DFT results

With r²SCAN, we obtain for Sn₂Ge₄Se₂Te₃S (#8) an effective mass of electrons of 0.20 m0.